{"compound": "H1 Sc1 Se1", "space_group": "P-6m2", "method": "r²SCAN", "total magnetic moment per atom [μ_B/atom]": 0.00}
{"compound": "cesium lanthanum bromide (Cs2LaBr5)", "space_group": "P21/m", "method": "r²SCAN+rVV10", "total magnetic moment per atom [μ_B/atom]": 0.00}
{"compound": "Cl2 Cu1 S1 Sb1", "space_group": "Cmcm", "method": "HSE06+D3", "total magnetic moment per atom [μ_B/atom]": 0.00}
{"compound": "W-Re-Ru-Ga compound WReRuGa", "space_group": "F-43m", "method": "GGA-PBE", "total magnetic moment per atom [μ_B/atom]": 0.00}